DFT (r2SCAN) gives substitutional Re on the W site in amorphous W36Si14N50 (mean over sites) (remark: not checked against measurements; a learned potential made the glass; the electronic state varies in some hops; sites were chosen for an easy hop of the host's atom) a barrier to jump into a neighbouring W vacancy of 1.46 eV.